{"compound": "SiClI₃ on the silicon-terminated (021) surface of C49-phase TiSi₂ (lattice parameters a < c < b)", "method": "optB88-vdW//rev-vdW-DF2", "remark": "the same calculation in rev-vdW-DF2 missed its lab check on binding energies; some starts fell apart, so it may be short-lived", "adsorption free energy in the harmonic approximation at 200 °C and 10 Pa [eV]": 0.63, "adsorption free energy in the harmonic approximation at 300 °C and 10 Pa [eV]": 0.90, "adsorption free energy in the harmonic approximation at 400 °C and 10 Pa [eV]": 1.16}
{"compound": "bare GaN(10-10)", "system": "reaction B(C2H5)3(g) → B(C2H5)2* + C2H5* (dissociative adsorption; B(C2H5)2 goes to the N atom and C2H5 to the Ga atom) at two bonded surface atoms (bare Ga and bare N), 1.32 nm² simulation cell", "method": "r2SCAN+rVV10", "remark": "this method missed its lab check on barriers; no saddle was found; the barrier from the intact adsorbed state is unknown", "energy barrier measured from the start of the path [eV]": 0.00}
{"compound": "MgAl₂O₄ (magnesium aluminium oxide)", "space_group": "Fd-3m, no. 227", "system": "cleavage along the (100) plane, spinel structure, a corrugated cut whose sides interlock by 0.22 Å, with O outermost on both sides", "method": "r2SCAN", "longitudinal elastic constant normal to the plane [GPa]": 288}
{"compound": "an isolated pair of neutral W and Bi atoms", "system": "lowest electronic state found, relative to the separate atoms", "method": "scalar-relativistic PBE0", "remark": "not checked against measurements", "interatomic potential energy U(r) at r = 0.45 Å [eV]": 8054.3, "interatomic potential energy U(r) at r = 0.5 Å [eV]": 5587.1, "interatomic potential energy U(r) at r = 0.6 Å [eV]": 2892.7, "interatomic potential energy U(r) at r = 0.7 Å [eV]": 1615.6, "interatomic potential energy U(r) at r = 0.8 Å [eV]": 943.9, "interatomic potential energy U(r) at r = 0.9 Å [eV]": 572.5}
{"compound": "oxygen atom transfer from the adsorbed CH(O)CHCHCHCH ring to the Mo(111) surface to leave adsorbed Cp", "method": "harmonic transition-state theory on r2SCAN+rVV10//rev-vdW-DF2", "remark": "the same calculation in rev-vdW-DF2 missed its lab check on barriers", "log10 k_fwd (s⁻¹) at 200 °C": 11.0, "log10 k_fwd (s⁻¹) at 300 °C": 11.4, "log10 k_fwd (s⁻¹) at 400 °C": 11.7, "log10(k_rev/s⁻¹) at 300 °C, per site at unit coverages": -2.3}
{"compound": "the gas-phase reaction SbH2(OtBu) → SbH2(OH) + Me2C=CH2", "method": "transition-state theory on ωB97M(2)//PBE0-D3(BJ)", "remark": "not checked against measurements", "log10 of the high-pressure-limit rate constant in s⁻¹ at 200 °C": -12.4, "log10 of the high-pressure-limit rate constant in s⁻¹ at 300 °C": -7.8, "log10 of the high-pressure-limit rate constant in s⁻¹ at 400 °C": -4.6}
{"compound": "electron-impact ion-pair formation from gas-phase IF₆ giving IF₅⁺ and F⁻", "method": "CCSD(T)//ωB97X-D3(BJ)", "remark": "not checked against measurements", "thermochemical threshold E_th(0 K) [eV]": 10.15}
{"compound": "interfacial C at coincident Cu(111)/Ru(0001)", "system": "0.72 nm² of interface per solute atom, supercell with 13:12 surface cells, rotation angle 16.1°, in-plane strains in Ru of -2.7% and -2.7%", "method": "PBEsol", "remark": "not checked against measurements; an idealized interface, with no sites tried inside the Ru", "segregation energy from interstitial solution in bulk copper to the energetically most favourable site (negative if bound) [eV]": -1.99}
{"compound": "CFO* → CF* + O* on Cu(111)", "method": "r2SCAN+rVV10//rev-vdW-DF2", "remark": "the same calculation in rev-vdW-DF2 missed its lab check", "barrier height from the adsorbed reactant to the transition state [eV]": 2.08}
{"compound": "F-covered monoclinic HfO₂(-111), 18.3 F atoms/nm²", "system": "ligand transfer F* + SiHCl(CH3)2 → Cl* + SiHF(CH3)2, which hands Cl to a top Hf atom (originally bonded to 5 F and 3 O), in-plane supercell area: 1.31 nm2", "method": "rev-vdW-DF2//r2SCAN+rVV10", "remark": "r2SCAN+rVV10 missed its lab check on barriers; a lower path may exist; the starting site has a lower form; the surface is metastable, as it has a lower form", "activation energy E_a, referenced to the adsorbed state [eV]": 1.60, "TS energy relative to separated reactants [eV]": 1.07, "reverse barrier from the adsorbed products [eV]": 0.40}
{"compound": "silicon (100) surface, 2×1 dimer reconstruction, with one hydrogen atom on each dimer atom", "system": "reaction Si-H* + GeH4 → Si-GeH3* + H2, 1.18 nm² periodic slab model", "method": "r2SCAN+rVV10", "remark": "not checked against measurements", "reaction energy (from the separated reactants to the separated products, with the product in its lowest form found) [eV]": -0.30}
{"compound": "β-Si₃N₄ (0001) surface with NH₂ and NH densities of 6.0 and 6.0 nm⁻², respectively", "system": "reaction N-H* + Hf(NEtMe)4 → N-Hf(NEtMe)3* + HNEtMe (first ligand exchange), 1.50 nm² simulation cell", "method": "r2SCAN+rVV10", "Bader charge of the reacting H atom at the transition state [e]": 0.46, "Bader charge of the reacting Hf atom at the transition state [e]": 2.47}
{"compound": "hydrogenated amorphous silicon nitride (SiN:H) with 20% H (modelled as Si44N62H26)", "system": "reaction Si-H + H2 → Si-H + H2 of one molecule with one Si-H bond, at one 1.48 Å bond picked as typical, with the attacked Si bonded to 1 H and 3 N, and the leaving H to 1 Si", "method": "transition-state theory on r2SCAN+rVV10", "remark": "not checked against measurements; the glass is a bond-switching model; other bonds change too; no tunnelling or back reaction", "log₁₀ A (pre-exponential factor A in s⁻¹, with zero-point correction, 25 °C)": 12.2, "log10(k/s⁻¹) at 400 °C, with the molecule already next to the bond": -7.2, "base-10 logarithm of the per-bond reaction rate in s⁻¹ under equilibrium with the gas phase (p = 1 bar, T = 400 °C)": -12.7, "log₁₀ A (pre-exponential factor A in s⁻¹, with zero-point correction, 400 °C)": 12.0, "log10(k/s⁻¹) at 900 °C, with the molecule already next to the bond": 0.8, "base-10 logarithm of the per-bond reaction rate in s⁻¹ under equilibrium with the gas phase (p = 1 bar, T = 900 °C)": -4.5}
{"compound": "clean (110) facet of W", "system": "reaction Mo(NtBu)2(NMe2)2 → Mo(NtBu)(NMe2)2* + NtBu* (Mo(NtBu)2(NMe2)2 = bis(tert-butylimido)bis(dimethylamido)molybdenum) at a full inhibitor layer of acetylacetone (enol) (bound by Hacac → C5H7O2* + ½ H2; 2.7 per nm²), less one molecule per cell,, 1.48 nm² periodic slab model", "method": "r2SCAN+rVV10", "remark": "the inhibitors move aside, over an unknown barrier", "Bader charge of the reacting Mo atom at the transition state [e]": 1.76, "Bader charge of the reacting N atom at the transition state [e]": -1.28}
{"compound": "RuAl(001)/PbTiO₃(001)/RuAl(001) capacitor (P4mm film, Ru-terminated electrodes) under short-circuit boundary conditions", "system": "thickness 17 cation planes, terminated by TiO₂, RuAl in the CsCl structure strained to match the ferroelectric, abrupt junctions, single-domain state", "method": "r2SCAN+rVV10", "remark": "not checked against measurements; the electrode is strained by up to 8.0%; carriers spilled into the film in r2SCAN+rVV10, so barriers and fields reflect a pinned band edge, not the interface", "out-of-plane zero-field polarization of the structure at the film center [μC/cm2]": 78.1, "mid-film electric displacement [μC/cm2]": 76.4}
{"compound": "amorphous 1:3:2 indium-gallium-zinc oxide", "system": "In atom (bonded to 5 O; to 6 O without the defect; 2.58 Å from the defect) at an O vacancy holding one H (charge +1; as H on metal; the missing O was bonded to 1 In, 1 Ga and 1 Zn; nearest metals Zn at 1.7 Å, Ga at 2.0 Å, In at 2.6 Å, Ga at 3.1 Å and Ga at 3.2 Å)", "method": "LAK on r2SCAN geometries", "remark": "such values missed their lab check, which had only other elements; a learned potential made the glass", "nuclear quadrupole interaction constant C_Q(¹¹⁵In) [MHz]": -146}
{"compound": "amorphous SiO₂ with 4.1 OH/nm²", "system": "1,2,4-triazole adsorbed, 1.45 nm² periodic slab model", "method": "r2SCAN+rVV10", "remark": "one patch of a glass that a learned potential made; the slab has a lower form", "shortest distance from the molecule's N to the surface's H [Å]": 1.81, "shortest distance from the molecule's H to the surface's O [Å]": 1.92, "q_Bader of the adsorbed molecule [e]": 0.07}
{"compound": "Ru(cyclo[CCHCHCHCHCH])(tmm) adsorbed on Ru(0001)", "system": "tmm: trimethylenemethane", "method": "RPBE//rev-vdW-DF2", "remark": "the same calculation in rev-vdW-DF2 missed its lab check", "formation energy w.r.t. Ru(s) + CH₄(g) + H₂(g) [eV]": 12.10}
{"compound": "InGaZnO₄ (amorphous, quench rate = 270 K/ps)", "system": "H atom (of a hydroxyl; nearest O at 0.967 and 2.42 Å; its O has Zn at 1.95 Å (which has 4 O), Zn at 2.24 Å (5 O), In at 2.25 Å (6 O)) at interstitial H (charge -1; as a hydroxyl; nearest metals Zn at 2.4 Å, Zn at 2.4 Å, In at 2.5 Å, Ga at 2.6 Å and In at 2.6 Å)", "method": "HSE06 on r2SCAN geometries", "remark": "such values missed their lab check, which had only other elements; a learned potential made the glass; metals trap two of the electrons, and in HSE06 such forms are almost never as stable as charge +1", "²H NMR quadrupolar coupling parameter C_Q [MHz]": 0.297, "quadrupolar asymmetry parameter η_Q": 0.02}
{"compound": "the gas-phase dissociative ionization e⁻ + IrCl2(OH) → IrCl2 + OH⁺ + 2 e⁻", "method": "r2SCAN-D4//ωB97X-D3(BJ)", "remark": "not checked against measurements; a ground state's spin is unsure", "thermochemical threshold E_th(0 K) [eV]": 15.68}
{"compound": "SiCl3F adsorbed on Ni-terminated δ-Ni2Si(100) (axes b < a < c)", "method": "rev-vdW-DF2", "remark": "this method missed its lab check on binding energies", "adsorption free energy in the harmonic approximation at 200 °C and 10 Pa [eV]": 0.39, "adsorption free energy in the harmonic approximation at 300 °C and 10 Pa [eV]": 0.64, "adsorption free energy in the harmonic approximation at 400 °C and 10 Pa [eV]": 0.89}
{"compound": "amorphous Ga-Zn-O with Ga:Zn = 1:5", "system": "O atom (bonded to 1 Ga and 3 Zn; 2.87 Å from the defect) at an O vacancy holding two H (charge 0; as two H on metals; the missing O was bonded to 2 Ga and 1 Zn; nearest metals Ga at 1.7 Å, Zn at 1.9 Å, Ga at 2.9 Å, Zn at 3.4 Å and Zn at 3.6 Å)", "method": "r2SCAN", "remark": "not checked against measurements; a learned potential made the glass; includes a lasting rearrangement of the glass; with the core hole its sign may differ", "initial-state O 1s core-level binding energy shift relative to the O average in the defect-free film [eV]": 0.19, "defect-induced initial-state shift in the O 1s binding energy of the same atom [eV]": -0.28}
{"compound": "oxygen vacancy near the a-SiO₂/a-InGaZnO₄ interface", "system": "3.3 Å from interface 1 on the amorphous InGaZnO₄ side", "method": "TASK", "remark": "one site in one model; a metastable level in HSE06; the glass itself may hold the carrier; includes a wider rearrangement of the stack; the same calculation in HSE06 missed its lab check", "Fermi level above the amorphous InGaZnO₄ VBM at which charge states +1 and 0 have equal formation energy [eV]": 1.76}
{"compound": "amorphous In-Ga-Zn oxide (In:Ga:Zn = 1:2:1)", "system": "O atom (bonded to 1 In, 1 Ga and 1 Zn at 1.87 to 2.20 Å), defect-free, quenched sample 1", "method": "LAK on r2SCAN geometries", "remark": "such values missed their lab check; a learned potential made the glass", "¹⁷O quadrupole coupling C_Q (eQV_zz/h) [MHz]": 4.21}
{"compound": "AlH₂(SH)⁻(g) → AlH₂(g) + SH⁻(g)", "method": "ωB97M-V//ωB97X-D3(BJ)", "remark": "not checked against measurements", "energy change on dissociation at 0 K [eV]": 2.24}
{"compound": "Al at the Mo(110)/TiN(111) coincidence interface with Ti-terminated TiN", "system": "1 solute per 0.98 nm², 14:13 surface unit cell match, twist angle 0.8°, TiN strain 0.2% and -2.7%", "method": "r2SCAN", "remark": "not checked against measurements; an idealized interface, with no sites tried inside the TiN", "ΔE_seg for the most stable segregation site, bulk Mo substitutional reference (negative = attractive) [eV]": -0.13}
{"compound": "uncovered (111) face of rhodium", "system": "C atom (bonded to 2 O and C) of intact adsorbed EtCOOH, coverage 1.01 × 10¹⁴ cm⁻²", "method": "r2SCAN on r2SCAN+rVV10 geometries", "Bader effective charge of carbon in the ground state [e]": 1.56, "atoms-in-molecules (AIM) charge on C with the core vacancy present and its charge counted [e]": 0.36, "increase in the adsorbate's Bader electron population with the core hole (an overestimate of the charge transfer)": 0.88}
{"compound": "the reaction Rh(acac)3* → Rh(acac)2* + acac* on Al/Rh-terminated RhAl(110)", "system": "acac: acetylacetonate", "method": "optB88-vdW//rev-vdW-DF2", "remark": "the same calculation in rev-vdW-DF2 missed its lab check; DFT didn't follow the whole path", "barrier height from the adsorbed reactant to the transition state [eV]": 0.63, "E_a,app (from the gas-phase reactant) [eV]": -0.64}
{"compound": "Nb (columbium)", "space_group": "Im-3m, no. 229", "system": "substrate-free layer, 0.48 nm thick, parallel to the (111) plane, number of atomic layers N = 5", "method": "RPBE on rescaled r2SCAN geometries", "remark": "this method missed its lab check on elements' work functions", "work function [eV]": 3.49}
{"compound": "substitutional N at the O site in a-InGaZnO with In:Ga:Zn = 5:1:3", "method": "HISS", "remark": "a learned potential made the glass; not checked against measurements, and a related check on crystals missed; a single hole may be bound too weakly", "standard deviation over sites of the effective correlation energy U [eV]": 0.90}
{"compound": "substitutional N at the O site in a-InGaZnO with In:Ga:Zn = 2:2:1", "method": "HSE06", "remark": "a learned potential made the glass; not checked against measurements, and a related check on crystals missed; a single hole may be bound too weakly", "standard deviation of the (+1/0) charge transition level over sites [eV]": 0.37, "standard deviation of the (0/-1) charge transition level over sites [eV]": 0.34, "standard deviation over sites of the (+1/0) transition level above the valence band maximum [eV]": 0.37, "standard deviation over sites of the (0/-1) transition level above the valence band maximum [eV]": 0.38}
{"compound": "amorphous Ga-Zn-O with Ga:Zn = 1:1", "system": "Zn atom (neighbours O at 1.91, 1.92, 2.01 and 2.02 Å; nearest metal Ga at 2.94 Å; 3.72 Å from the defect) at an O vacancy holding one H (charge 0; as H on metal; the missing O was bonded to 2 Ga and 2 Zn; nearest metals Ga at 1.8 Å, Ga at 1.8 Å, Zn at 2.3 Å, Zn at 2.3 Å and Zn at 3.5 Å)", "method": "r2SCAN", "remark": "a learned potential made the glass; this form is never the stable one in HSE06", "spin-up minus spin-down s-electron count in the atomic PAW sphere [electrons]": 0.004, "p-electron spin moment of the atom within its PAW sphere [electrons]": 0.003, "n_d↑ − n_d↓ in the atom's PAW sphere [electrons]": 0.002}